Simulation summary

Formula & Symmetry & Case & Theory & Result \\
\hline
In$_2$BNP$_2$ & Cm, No. 8 & -1.5% uniaxial strain along [001] & PBEsol & average volume per atom 16.8 Å^3/atom \\
InGa$_3$AlAs$_2$Sb$_3$ & Cm, No. 8 & at 6 GPa & PBEsol & average volume per atom 24.9 Å^3/atom \\
CdB & R-3m, No. 166 & - & LDA & calculated bandgap 0.00 eV \\
InBiTe$_2$ & C2/m, No. 12 & - & HSE06 & average volume per atom 37.9 Å^3/atom \\